Calculated properties

InGa5As6 (P-4m2); DFT-PBEsol; theoretical occupied-unoccupied gap 0.185 eV
Cd3HgSeTe3 (P1), As substituting for Te (site 1 of 3), 1 in 12; optB88-vdW; theoretical occupied-unoccupied gap 0.000 eV
hafnium trisulfide (P21/m), Co substituting for Hf (Co_Hf), 1 of 8 replaced; CAM-B3LYP; theoretical occupied-unoccupied gap 2.656 eV; total magnetization of the cell 1 μ_B; largest local spin magnetic moment μ_spin 2.227 μ_B
21R-silicon carbide (R3m), S substituting for C (S_C) (site 6 of 7), with 4.76% sulfur; SOGGA11; theoretical occupied-unoccupied gap 0.000 eV
ordered Ge0.75Si0.25 (R3m), In substituting for Ge (In_Ge) (site 1 of 6), 1 of 24 replaced; DFT (LDA); theoretical occupied-unoccupied gap 0.000 eV
ordered Sn0.4375Si0.5625 (Cm), neutral Sn on the Si site (Sn_Si) (site 2 of 9), 48 atoms per supercell; r²SCAN+rVV10; theoretical occupied-unoccupied gap 0.000 eV
Bi2Si3O9 (P63/m), Fe substituting for Si, 1 in 6; DFT-PBEsol; theoretical occupied-unoccupied gap 0.405 eV
In7P5Sb2 (P1); rev-vdW-DF2; theoretical occupied-unoccupied gap 0.000 eV
Ga8Al4As2BiSb9 (Cm), distant pair; hybrid DFT (HSE06); theoretical occupied-unoccupied gap 0.126 eV
Al6C3N2 (R-3m), vanadium substituting for Al (next to 1 N), 1 of 24 replaced; N12 (remark: doubtful: the cell isn't fully relaxed); theoretical occupied-unoccupied gap 0.000 eV
SrAuBi (P63mc), neutral Bi vacancy (V_Bi), 24 atoms per supercell; DFT-PBEsol (remark: doubtful: the moment doesn't fit the electron count, so bands are partly filled on this k-mesh); theoretical occupied-unoccupied gap 0.000 eV
ordered In0.375Al0.625N (Cm), neutral In vacancy (V_In) (site 3 of 3), 48 atoms per supercell; hybrid DFT (HSE06); theoretical occupied-unoccupied gap 1.081 eV; total magnetization of the cell 3 μ_B; largest local spin magnetic moment μ_spin 0.622 μ_B